formula; space group; method; optical dielectric constant calculated with r2SCAN
MgAg2Te2; #164; r²SCAN; 9.95
ordered MgSn0.5Ge0.5P2; #82; r²SCAN; 8.27
BeZnO2; #122; r²SCAN; 3.57
BeHgTe2; #122; r²SCAN; 9.46
Al3AuFe3Cs4H18; #2; r²SCAN; 3.43
HgLi2Te2; #43; r²SCAN; 7.32
Be2ZnSe3; #160; r²SCAN; 5.82
olivine-type Mg2GeS4; -; r²SCAN; 4.95